Computed values

At the r²SCAN ΔSCF level, a Zn atom (with a share of the trapped electrons; neighbours O at 1.95, 2.06 and 2.08 Å; nearest metal Zn at 2.41 Å; 2.5 Å from the defect) at interstitial H (charge -1; as a hydroxyl; nearest metals Ga at 2.5 Å, Ga at 2.5 Å, Zn at 2.5 Å, Zn at 2.6 Å and Zn at 2.8 Å) in amorphous Ga-Zn-O with Ga:Zn = 1:1 (remark: not checked against measurements; a learned potential made the glass; metals trap two of the electrons, and in HSE06 such forms are almost never as stable as charge +1; without the cell's charged background, about 0.2 eV higher per unit of positive charge) shows a Zn 2p core-level binding energy shift relative to the Zn average in the defect-free film of -0.62 eV.

According to transition-state theory on optB88-vdW//r²SCAN+rVV10, the reaction BuCCH → C6H9* + H* (by C-H scission; BuCCH = 1-hexyne) on amorphous HfO2 with 6.7 OH/nm² (1.19 nm² cell, gas at 10 Pa) (remark: r2SCAN+rVV10 missed its lab check on sticking probabilities; one patch of a glass that a learned potential made; with estimated vibrations) has a log10(k/s⁻¹) from the adsorbed state at 250 °C of -0.3.

At the RPBE//r²SCAN+rVV10 level, the reaction 1/2 Br2(g) → Br(surface) on initially clean RuAl(110) after adsorption of 1.0 Br atoms per nm² (1.00 nm² cell) (remark: r2SCAN+rVV10 missed its lab check; r2SCAN+rVV10's magnetism here may be an artefact) shows a mean energy change of the reaction on going from zero to this coverage of -1.72 eV.

According to HISS, the fluorine-on-oxygen substitutional defect in amorphous indium-gallium-zinc oxide (In:Ga:Zn molar ratio of 4:2:3) (at an O site originally bonded to In at 2.07 Å, In at 2.10 Å, In at 2.17 Å, Fermi level at the conduction band minimum, against ½F2 and ½O2) (remark: a learned potential made the glass; not checked against measurements; one site in one model) has an E_f (q = +1) of -1.22 eV.

According to binary-encounter-Bethe (BEB) theory on Hartree-Fock orbitals with an ωB97M-V threshold, gaseous V(OMe) (name: methoxovanadium) (remark: not checked against measurements; Hartree-Fock's electronic state may differ from DFT's) has a k_ion (Maxwellian electrons, k_BT = 2 eV) of 1.1e-15 m³/s, a k_ion (Maxwellian electrons, k_BT = 3 eV) of 4.8e-15 m³/s, a k_ion (Maxwellian electrons, k_BT = 5 eV) of 1.9e-14 m³/s and a k_ion (Maxwellian electrons, k_BT = 10 eV) of 7.3e-14 m³/s.

At the r²SCAN+rVV10 level, the reaction [C4H9S]* + Ru(tmm)(CO)3 → [C4H9S]Ru(tmm)(CO)2* + CO (Ru(tmm)(CO)3 = tricarbonyl(trimethylenemethane)ruthenium) at a full inhibitor layer of butanethiol (bound by BuSH + OH* → C4H9S* + H2O; 5.2 per nm²) on amorphous InGaZnO4 with 6.9 OH per nm² (1.16 nm² cell) (remark: not checked against measurements; a higher saddle may lie on the way; from a constrained structure, not a true saddle; one patch of a glass that a learned potential made; the slab has a lower form) shows an apparent barrier (transition state vs. separated reactants) of 2.38 eV and a reaction barrier from the adsorbed state of 2.92 eV.

At the r²SCAN-D4//ωB97X-D3(BJ) level, the gas-phase reaction e + LaH3 → LaH2 + H⁺ + 2e (remark: not checked against measurements) shows a thermochemical onset at 0 K of 16.40 eV.

According to HISS, a Si dangling bond backed by two C and one N near the nitrided SiO2/4H-SiC(11-20) interface (0.6 Å into the 4H-SiC from interface 2, total charge -1, reaction: Si-H → H in one of that atom's back bonds) (remark: one path at one site in one model; the bonds that change differ from those named; the same calculation in HSE06 missed its lab check) has a backward barrier of 0.37 eV.